Simulation summary

At the SG4 level, a neutral aluminum-on-gallium antisite (Al_Ga) in Zr6GaAl in P-6m2, No. 187 (48-atom cell) shows a density of states within about 0.4 eV of the Fermi level of 0.915 states/eV per atom.